First-principles data

* ordered Ge₀.₅Si₀.₅O₂ [Immm]: PBEsol relative energy vs. P4̄21m ordering 2.622 meV per atom